Task: estimate the DFT (PBEsol) result for YTiSi (P4/nmm, tetragonal).
Answer: resistivity times mean free path, ρλ (along c) 29.80 10⁻¹⁶ Ω m²

Task: estimate the r2SCAN meta-GGA result for La$_{2}$Pd$_{2}$SnAs (P$\bar{6}$m2, hexagonal) (keeping the La$_{2}$Pd$_{2}$GeAs lattice).
Answer: resistivity times mean free path, ρλ (along c) 43.28 10⁻¹⁶ Ω m²

Q: What does DFT (PBEsol) give for Ag2CuAl3 (P-3m1) (on the lattice of Pd2CuAl3)?
A: The resistivity times mean free path, ρλ (along c) is 10.87 10⁻¹⁶ Ω m².

Task: estimate the r2SCAN meta-GGA result for BaGa$_{2}$Si$_{2}$ (P$\bar{3}$m1, trigonal).
Answer: resistivity times mean free path, ρλ (along c) 66.29 10⁻¹⁶ Ω m²

Q: What does r2SCAN meta-GGA give for SrIn$_{2}$ (I4$_{1}$/amd, tetragonal)?
A: The resistivity times mean free path, ρλ (along c) is 30.78 10⁻¹⁶ Ω m².

Task: estimate the r2SCAN+rVV10 result for WPtAu (I4mm, tetragonal).
Answer: resistivity times mean free path, ρλ (along c) 13.46 10⁻¹⁶ Ω m²

Task: estimate the DFT (PBEsol) result for Ba$_{4}$CuZn (P4/mmm, tetragonal) (keeping the Ba$_{4}$AgZn lattice).
Answer: resistivity times mean free path, ρλ (along c) 27.50 10⁻¹⁶ Ω m²

Q: What does r2SCAN meta-GGA give for Ti$_{3}$Au (I4/mmm, tetragonal) (keeping the Ti$_{3}$Cu lattice)?
A: The resistivity times mean free path, ρλ (along c) is 13.45 10⁻¹⁶ Ω m².